Simulation summary

## CH3CHCH2N(CH3)CH3* → CH3N(CH3)CH2CHCH2* + H* on the Ni/Si-terminated NiSi(010) surface (lattice parameters b < a < c)
optB88-vdW//rev-vdW-DF2 results
remark: not checked against measurements
energy change of the surface reaction, each species adsorbed on its own: -0.33 eV

## cleavage of hydrogen from surface-bound CH2, with CH and H both staying adsorbed, on NiAl(100) terminated by aluminum
RPBE//rev-vdW-DF2 results
remark: not checked against measurements
energy change of the surface reaction, each species adsorbed on its own: 0.07 eV

## cyclo[CH2CH2CH2CH2CH2CH2CH2CH2]* → cyclo[CH2CH2CH2CH2CH2CH2CH2CH]* + H* on Ir(100)
RPBE//rev-vdW-DF2 results
remark: not checked against measurements
energy change of the surface reaction, each species adsorbed on its own: -0.25 eV

## the reaction N2O* → N2* + O* on Rh(111) precovered with 1.9 acac per nm², 1.57 nm² cell, acac: acetylacetonate
rev-vdW-DF2 results
remark: not checked against measurements
energy change of the surface reaction, each species adsorbed on its own: -2.49 eV